beta-CdP2 [P43212] by PET-MAD-S 1.6 (machine-learned potential) => formation energy -0.2 eV per atom
antiperovskite Sc3BPb by GGA-PBEsol => formation energy -0.6 eV per atom
trigonal cobalt palladium germanide CoPdGe [P3m1, trigonal] by r²SCAN (remark: doubtful: it includes the strain energy of another functional's geometry) => formation energy 0.1 eV per atom
tetragonal cadmium zinc oxide Cd4ZnO5 [I4/mmm, tetragonal] by GGA-PBE => formation energy -1.0 eV per atom